DFT results

Q: What does r2SCAN+U+rVV10 give for 1T-vanadium dichloride?
A: The net magnetic moment is 0.00 μB per atom.

Task: estimate the HSE06 + SOC result for SnHgCu$_2$Te$_2$S$_2$ (space group #5).
Answer: undoped carriers of each sign (300 K) 1.6e+14 per cm³, undoped carriers of each sign (600 K) 7.9e+16 per cm³ and undoped carriers of each sign (900 K) 9.8e+17 per cm³